First-principles data

r²SCAN gives the copper zinc sulfide CuZnS₂ (space group No. 156) (+3% isotropic strain within the (0001) plane) a DOS near EF (about ±0.2 eV) of 0.522 states/eV per atom, an average Fermi velocity of 3.585 10⁵ m/s, an E_strain of 15.34 meV/atom and an average of the two in-plane principal stresses (tension taken as positive) of 4.291 GPa.